First-principles data

amorphous InGaZnO4, Zn atom (bonded to 5 O; 3.88 Å from the defect) at an O vacancy holding one H (charge -1; as H on metal; the missing O was bonded to 1 In, 1 Ga and 2 Zn; nearest metals Ga at 1.7 Å, Zn at 2.0 Å, Zn at 2.4 Å, In at 3.1 Å and Ga at 3.2 Å) by LAK on r2SCAN geometries (remark: such values missed their lab check; a learned potential made the glass; it may ionize in a larger cell; metals trap two of the electrons, and in HSE06 such forms are almost never as stable as charge +1) → C_Q (e²qQ/h) of ⁶⁷Zn 8.5 MHz